| compound | space group | method | remark | highest phonon wavenumber at q = 0 (without LO–TO splitting) [cm-1] |
|---|---|---|---|---|
| Y3ScS6 | P21/m | r²SCAN | without LO-TO splitting | 360 |
| AsSb3Sn2Zn2 | C2, no. 5 | r2SCAN+rVV10 | without LO-TO splitting | 228 |
| Mn2As2O7 | C2/m | r2SCAN+U | has imaginary modes; without LO-TO splitting | 957 |
| BCoF5 | C2/c, no. 15 | r2SCAN+U | without LO-TO splitting | 1093 |
| AsTe | P-3m1, no. 164 | r2SCAN+rVV10 | has imaginary modes; without LO-TO splitting | 229 |
| BiS2Sc | P2/c, no. 13 | r2SCAN+rVV10 | has imaginary modes; without LO-TO splitting | 347 |
| NiO6PdPt2 | Cmmm, no. 65 | r2SCAN+U | without LO-TO splitting | 743 |
| F2Gd2OSe | P6_3/m, no. 176 | r²SCAN | without LO-TO splitting | 529 |
| NaMnCl3 | R-3 | r2SCAN+U | without LO-TO splitting | 242 |
| chalcopyrite AgGaTe2 | - | r2SCAN+rVV10 | without LO-TO splitting | 205 |
| ErKO2 | R-3m, no. 166 | r²SCAN | without LO-TO splitting | 496 |
| Rb8Fe2O7 | P21/c | r2SCAN+U | without LO-TO splitting | 641 |
| GaO4Ta | Pna2_1, no. 33 | r²SCAN | without LO-TO splitting | 850 |
| orthorhombic GeMgN2 | Pna2_1, no. 33 | r²SCAN | without LO-TO splitting | 793 |
| Cl2H6N2Pb | C2/m, no. 12 | r2SCAN+rVV10 | has imaginary modes; without LO-TO splitting | 3511 |
| Cd2Hg2MgTe5 | I-4m2, no. 119 | r2SCAN+rVV10 | without LO-TO splitting | 269 |
| Ba2ZnSi2S7 | C2/c | r2SCAN+rVV10 | without LO-TO splitting | 598 |
| EuAu3(CN)6·3H2O | P6_3/mcm, no. 193 | PBEsol+U | without LO-TO splitting | 3541 |
| O4VZr | C2/m, no. 12 | r2SCAN+U | without LO-TO splitting | 887 |
| 1T-Gd2CCl2 | P-3m1 | r2SCAN+rVV10 | without LO-TO splitting | 511 |
| LaNiSb | P63/mmc | r²SCAN | has imaginary modes; without LO-TO splitting | 213 |
| CuLaOTe | P4/nmm, no. 129 | r²SCAN | without LO-TO splitting | 409 |
| Ba3Ca2N6Si2 | C2/c, no. 15 | r²SCAN | without LO-TO splitting | 828 |
| BrFe3O8Pb4 | P4/mmm, no. 123 | r2SCAN+U | has imaginary modes; without LO-TO splitting | 691 |
| Eu2PI | R-3m | r2SCAN+rVV10 | without LO-TO splitting | 228 |
| rhombohedral BiI3 | R-3 | r2SCAN+rVV10 | without LO-TO splitting | 139 |
| InO19Ta7 | P-6c2, no. 188 | r²SCAN | without LO-TO splitting | 996 |
| O6SrV2 | P-31m, no. 162 | r²SCAN | has imaginary modes; without LO-TO splitting | 750 |
| H6Li2O6Pt | P-3, no. 147 | r2SCAN+rVV10 | without LO-TO splitting | 3549 |
| Sr2RhIrO8 | P-1 | r²SCAN | without LO-TO splitting | 780 |
| Ti2TeS6 | C2/m | r2SCAN+rVV10 | without LO-TO splitting | 365 |
| AgAl2AuTe4 | I-4, no. 82 | r2SCAN+rVV10 | without LO-TO splitting | 317 |